Computed values

formula & symmetry & system & theory & VBM depth below vacuum [eV] \\
\hline
VOF & Pnma, no. 62 & (100) facet, 10.5 Å slab & HISS & 7.15 \\